Computed values

The (Sb_Si–S_Si) defect complex in elemental silicon (charge 0, spin 1/2, about C3v symmetry, nucleus: Si with 4 Si at 2.35 to 2.36 Å, 3.86 Å from the atom with the most spin, mean of 3 alike) was studied in DD-PBE0 on HSE06 geometries (remark: the cell is far too small for this state; the isotropic part lacks core polarization), where its ²⁹Si Fermi contact term equals -17.2 MHz and its axial spin-dipolar term b of the ²⁹Si A-tensor (A∥ = a_iso + 2b) equals -0.68 MHz.
Within r2SCAN meta-GGA, the O atom (of those within 4 Å) whose 1s level changes most at an O vacancy (charge +2) in amorphous InGaZnO4 generated with a cooling rate of 3 K/ps (remark: such values missed their lab check; a learned potential made the glass; some sites aren't minima in HSE06; some sites include a lasting rearrangement of the glass) is found to have a ¹⁷O C_Q magnitude (mean of 38 sites) of 3.80 MHz, a ¹⁷O NMR quadrupolar coupling magnitude abs(C_Q), lowest of 38 sites of 1.49 MHz, a max abs(C_Q) of ¹⁷O over 38 sites of 6.91 MHz, a standard deviation (1σ) of the magnitude of the ¹⁷O quadrupolar coupling constant C_Q over 38 sites of 1.39 MHz, a mean abs(C_Q) of ¹⁷O bonded to 2 In and 2 Ga (4 sites) of 2.51 MHz and a size of the quadrupole coupling C_Q of ¹⁷O, mean over the 5 sites where it's bonded to 2 In, 1 Ga and 1 Zn of 2.83 MHz.
Within HSE06 hybrid DFT, the N_Si–H complex near the Si(001)/Si4O5N2 interface (2.1 Å into the Si from interface 1) (remark: one site in one model; a metastable level; the passivant doesn't stay bonded at the defect; includes a wider rearrangement of the stack; its depth differs with its charge; this method missed its lab check) is found to have an energy of the +2/+1 charge transition level above the valence-band maximum of silicon of 0.40 eV.
Within DFT (PBEsol), the band of the symmetric Hf-Cl stretch of Cl bonded to Hf (mixed with the Zn-S stretch of SH bonded to Hf and Zn; one mode per cell) at the reacting site after the step S-H* + HfCl4 → S-HfCl3* + HCl on mixed adlayer of H2S, SH and H on sphalerite-structure ZnS(110), formed by adsorbing one molecule per top-layer Zn and dissociating a third of the molecules (1.2 nm² cell) (remark: the product may have lower forms) is found to have a harmonic frequency of 361 cm-1.
Within DFT (PBEsol), wurtzite GaN with Ca on 16.7% of the cation sites and Sn on 16.7% of the cation sites (stress-free, one quasi-random Ga32Ca8Sn8N48 cell, uniform polarization reversal through the layered hexagonal structure) (remark: the same calculation in r2SCAN+rVV10 missed its lab check; real films switch at far lower fields) is found to have a forward intrinsic coercive field (maximum-slope estimate from the switching path) of 29.1 MV/cm and a backward intrinsic coercive field (maximum-slope estimate from the switching path) of 27.9 MV/cm.
Within optB88-vdW//rev-vdW-DF2, the reaction 2 WOF4(g) + B2H6(g) → W(s) + WO2F2(g) + 2 BF3(g) + 3 H2(g) (remark: this method missed its lab check, putting depositions too far uphill) is found to have a reaction energy from total electronic energies of -2.66 eV, a ΔrG at 200 °C, pi = 1 bar for every gas of -4.70 eV, a ΔrG at 300 °C, pi = 1 bar for every gas of -5.07 eV and a ΔrG at 400 °C, pi = 1 bar for every gas of -5.43 eV.
the dissociation of AlH(CH3)2* into AlH(CH3)* and CH3* on the Al-terminated RuAl(100) slab precovered by CO at 11.2 per nm² (1.07 nm² cell) was studied in optB88-vdW//rev-vdW-DF2 (remark: the same calculation in rev-vdW-DF2 missed its lab check on clean surfaces' barriers; the layer rearranges into a higher form than its reference, and a lower one may exist; an adsorbed state may be short-lived; the barrier may be too low, as DFT didn't follow the whole path), where its Ea of the reverse step, with the products adsorbed apart as the reference equals 1.18 eV.
gaseous MoF5(SMe) (name: pentafluoro(methanethiolato)molybdenum) was studied in G0W0@ωB97X-D3(BJ)//ωB97X-D3(BJ) (remark: not checked against measurements), where its ionisation energy of occupied level 13, counted from the highest, degenerate levels grouped equals 16.1 eV, its ionisation energy of occupied level 14, counted from the highest, degenerate levels grouped equals 16.6 eV, its ionisation energy of occupied level 15, counted from the highest, degenerate levels grouped equals 17.2 eV, its ionisation energy of occupied level 16, counted from the highest, degenerate levels grouped equals 17.7 eV, its ionisation energy of occupied level 17, counted from the highest, degenerate levels grouped equals 17.7 eV and its ionisation energy of occupied level 18, counted from the highest, degenerate levels grouped equals 18.4 eV.
Within HSE06 on r2SCAN geometries, an O atom (bonded to 1 In, 1 Ga and 2 Zn; 3.05 Å from the defect) at an O vacancy (charge +2; the missing O was bonded to 2 In, 1 Ga and 1 Zn; nearest metals In at 2.3 Å, Zn at 2.5 Å, Ga at 2.8 Å, In at 2.8 Å and Ga at 3.0 Å) in amorphous oxide with a metal composition of In:Ga:Zn = 1:1:2 (remark: such values missed their lab check; a learned potential made the glass; the sign means little, as η is near 1) is found to have a ¹⁷O quadrupole coupling constant (C_Q) of -4.43 MHz.
Within DD-PBE0 on HSE06 geometries, the (V_O–F_O) defect complex in tetragonal germanium(IV) oxide (charge 0, spin 1/2, about C2v symmetry, nucleus: Ge with 4 O at 1.87 to 1.99 Å, with the most spin, mean of 2 alike) (remark: the isotropic part lacks core polarization) is found to have a ⁷³Ge isotropic HF parameter a of -838 MHz and a b(⁷³Ge) (hyperfine tensor with A∥ = a + 2b) of -4.44 MHz.
Within HSE06//r2SCAN+rVV10, the reaction O(surface) + Br2(g) → 2 Br(surface) + 1/2 O2(g) on initially clean α-Al2O3(1-102) after 1:2 replacement of oxygen by bromine (0.8 O nm⁻² replaced) (1.22 nm² cell) (remark: not checked against measurements) is found to have an average ΔE of reaction over the coverage range from zero to the present coverage of 0.66 eV.
Within DD-r2SCAN, the (H_i–F_O) defect complex in quartz (silicon(IV) oxide) (space group P3221, no. 154) (net spin 1 μB at charge -1 and 0 μB at charge -2) (remark: it has rearranged away from the named sites; one charge is never the lowest (negative U); the pair isn't bound at some charges; one vibration describes it poorly; such barriers missed their lab check, and real ones can be far lower) is found to have a classical electron trapping barrier from configuration-coordinate potential energy curves, defect charge -1 before capture of 0.00 eV and a Marcus activation energy for electron capture by the defect in charge state -1 of 0.01 eV.
Within r2SCAN meta-GGA, tantalum(III) nitride (space group P-6m2, no. 187) (WC-type structure, in tension along [2-1-13], other stresses relaxed) (remark: past the first instability in r2SCAN) is found to have a d_min(Ta–N) at peak stress (neighbor pairs of the unstrained lattice) of 2.17 Å and a d_max(Ta–N) at peak stress over pairs that are neighbors at zero strain of 2.57 Å.
The removal of one surface atom as RuF2(g) on F-covered Ru(10-10) at a coverage of 26.2 F atoms/nm², starting from the clean surface (0.92 nm² cell) was studied in r2SCAN+rVV10 (remark: not checked against measurements; a rebuilt layer, which a real surface needn't reach; an upper bound; its electronic state is in doubt), where its ΔE_removal at the most favorable site found, with any ligands drawn from the surface equals 3.48 eV.
Within LC-ωPBE-D3(BJ)/SMD//B3LYP-D4, the aqueous cleavage of the Si-Si bond of SiH(OSiH3)2-SiH3 (a cluster model of silicon's native oxide) by HF2⁻ with NH4⁺ (3 further explicit waters, etchant at 1 mol/L, its parts already together, associative path) (remark: this method missed its lab check; B3LYP-D4 and ωB97M-V disagree, so the saddle may be misplaced) is found to have a ΔG‡(25 °C, largest rise from reactants or any earlier minimum) of 87.8 kJ mol⁻¹ and a log10(k_Eyring/s⁻¹) per bond at 25 °C with 1 mol/L pre-associated etchant of -2.6.
Au on Hf's site in HfZrO4 (space group Pc) (net spin 0 μB at charge +1 and 1 μB at charge 0) was studied in HSE06 hybrid DFT (remark: from an extrapolated curve; such barriers missed their lab check, and real ones can be far lower), where its classical electron trapping barrier from configuration-coordinate potential energy curves, defect charge +1 before capture equals 1.65 eV.